Within G0W0 with spin-orbit coupling, Y4Ta12O35S in Cm, no. 8 is found to have a calculated energy gap of 3.4 eV.
Fe3GaSi2 in P6/mmm, no. 191 was studied in DFT (r2SCAN), where its calculated energy gap equals 0.0 eV.
Within DFT (r2SCAN), PrAl2Si2 in P-3m1, no. 164 (remark: 4f levels left out) is found to have a calculated energy gap of 0.0 eV.
Ca4Ag4BAs3S12 in R3 was studied in hybrid DFT (HSE06), where its calculated energy gap equals 3.4 eV.
Within hybrid DFT (HSE06), RbGa4O(OH)3F8 in P1, no. 1 is found to have a calculated energy gap of 4.8 eV.
Within hybrid DFT (HSE06), Ca15Ge9O32 in P1, no. 1 is found to have a calculated energy gap of 3.7 eV.
Within hybrid DFT (HSE06), Mg3Pd20Si6 in I4/mmm is found to have a calculated energy gap of 0.0 eV.
Cd4Te3Se in Pmn21, no. 31 was studied in hybrid DFT (HSE06), where its calculated energy gap equals 1.5 eV.
Within DFT (r2SCAN), Ru2Ir3ZnAlSi3 in C2/m, no. 12 is found to have a calculated energy gap of 0.0 eV.
Within DD-RSH-CAM with spin-orbit coupling, PbSn9O20 in P2/m is found to have a calculated energy gap of 3.7 eV.
Within DFT (r2SCAN), LaPdGe in P4/nmm is found to have a calculated energy gap of 0.0 eV.
Within hybrid DFT (HSE06), Lu7SnW11SbO48 in P1, no. 1 is found to have a calculated energy gap of 5.4 eV.
Bi4Te5S in Cm, no. 8 was studied in hybrid DFT (HSE06), where its calculated energy gap equals 0.7 eV.
Within hybrid DFT (HSE06), Ag6Re2O8TeS in P21, no. 4 is found to have a calculated energy gap of 2.1 eV.
LiBe2InTe4 in Pmn21, no. 31 was studied in hybrid DFT (HSE06), where its calculated energy gap equals 2.0 eV.
Ba8RuTa15O48 in P312 was studied in hybrid DFT (HSE06), where its calculated energy gap equals 3.2 eV.
Within r²SCAN0, Mg8WO4(SO4)7 in Cmm2, no. 35 is found to have a calculated energy gap of 8.0 eV.
Within hybrid DFT (HSE06), ZnInPS in R3m is found to have a calculated energy gap of 1.7 eV.
BaY2PdO5 in P4/mbm was studied in GW (G0W0 from r²SCAN), where its calculated energy gap equals 4.1 eV.
Tl2Pb2O3 in R-3m, no. 166 was studied in hybrid DFT (HSE06), where its calculated energy gap equals 0.4 eV.
LuScN2 in R-3m, no. 166 was studied in DFT (r2SCAN), where its calculated energy gap equals 0.2 eV.
Within DFT (r2SCAN), Ba4Sr5Mn8TiO27 in R3m, no. 160 is found to have a calculated energy gap of 2.4 eV.
Within hybrid DFT (HSE06), K2BaGe4B14N14 in P1, no. 1 is found to have a calculated energy gap of 1.8 eV.
Within DD-r²SCANH with spin-orbit coupling, K2ZnZrSe3S in Cm is found to have a calculated energy gap of 1.7 eV.